Calculated properties

BEEF-vdW run on RhNiCu in P4mm finished: magnetic moment per atom = 0.43 Bohr magnetons per atom
HSE06 run on TiFe4S4 in I4/m (remark: doubtful) finished: magnetic moment per atom = 1.38 Bohr magnetons per atom